DFT results

Ti at an interstitial site in gallium(III) nitride (charge +2, spin 1, about C3v symmetry, nucleus: Ga with 4 N at 1.94 to 1.98 Å, 3.79 Å from the atom with the most spin, mean of 3 alike) was studied in DD-PBE0 on HSE06 geometries (remark: the isotropic part lacks core polarization), where its gallium-69 contact hyperfine constant equals 9.49 MHz and its anisotropic part (A∥ − a_iso)/2 of the ⁶⁹Ga hyperfine interaction equals 0.45 MHz.